## ordered In0.75Al0.25N [C2/m], uniaxial strain ∥ [001]: +1%
HSE06@PBE results
calculated E_gap: 1.55 eV

## cubic PbTiO3 [Pm-3m], P = 10 GPa
mBJ results
calculated E_gap: 2.17 eV

## ZnSn2GeO4 [Cm]
LDA results
calculated E_gap: 1.17 eV

## RuIr3O8 [C2/m], [001]–[100] shear strain: +3%
TPSS results
calculated E_gap: 0.00 eV